Within vdW-DF-cx, C3GeSi4 (space group P-43m, No. 215) (remark: doubtful: it includes the strain energy of another functional's geometry) is found to have an E_f of 0.2 eV per atom.
Al7As4BSb4 (space group Pm, No. 6) was studied in MACE-MPA-0 (machine-learned potential), where its bulk modulus K equals 61 GPa.
NiSi2Ti (space group Pmn2_1, No. 31) was studied in LDA, where its average volume per atom equals 12 Å3/atom.
Within PBE, Mo2NbW (space group Cmm2, No. 35) is found to have an electronic density of states near the Fermi level (within about 0.2 eV) of 0.484 states/eV per atom and a mean Fermi speed of 6.854 10⁵ m/s.
Within optB88-vdW, a (110)-oriented surface of ordered Ta0.5Nb0.5C (space group P4/mmm, No. 123) (6.7 Å thick film) (remark: doubtful: it includes the strain energy of another functional's geometry) is found to have a surface energy of 1.8 J m⁻².
Within r2SCAN, neutral antisite arsenic on the palladium sublattice (As_Pd) in CeMg2Si2-type As2BaPd2 (simulation box of 30 atoms) is found to have an electronic density of states near the Fermi level (within about 0.4 eV) of 0.350 states/eV per atom.
Within PBE, the (001) surface of WMo2Si6 (space group C222) (6.6 Å film) is found to have a WF of 4.3 eV.
AlGa2N8Nb3 (space group Pm, No. 6) was studied in PBE (remark: doubtful: it includes the strain energy of another functional's geometry), where its ΔH_mix relative to Ga3Nb3N8 (P-6) and Al3Nb3N8 (P-6) equals 0.412 meV atom⁻¹.
Within HSE06@PBE, ordered Hf0.5Zr0.5O2 (space group I-4m2, No. 119) is found to have a calculated band gap of 6.0 eV.
A (001)-oriented surface of Co2Fe (space group Cmcm, No. 63) (10.2 Å thick film) was studied in r2SCAN, where its magnetic moment equals 2.1 μB per atom.
Within PBEsol, CaCdNi5Zn5 (space group P3m1, No. 156) is found to have an average volume per atom of 14 Å3/atom.
Within LDA, Hg3Zn3Se3Te2S (space group P31m) (remark: doubtful: it includes the strain energy of another functional's geometry) is found to have a ΔH_mix relative to HgZnSeTe (P3m1) and HgZnSeS (P3m1) of -7.805 meV atom⁻¹.